Crystal  Case  Theory  Remark  Binding energy relative to 2 separated F interstitials 7.0 Å deep in amorphous InGaZn4O7 (positive for binding), with the Fermi level at the a-InGaZn4O7 VBM [eV]  Binding energy (positive if bound) relative to 2 separate atoms of interstitial F 7.0 Å into the amorphous InGaZn4O7, Fermi level at mid-gap of amorphous InGaZn4O7 [eV]
complex of one oxygen vacancy and 2 fluorine atoms near the a-Al2O3/a-InGaZn4O7 interface  at a depth of 0.2 Å in amorphous InGaZn4O7 from interface 2  hybrid DFT (HSE06)  one site in one model; a lower structure may be missing; not checked against measurements  1.67  1.67